First-principles data

Task: estimate the LDA (VWN) result for α-cobalt(0001) surface in P6_3/mmc (6.0 Å slab).
Answer: net spin moment 1.61 μB per atom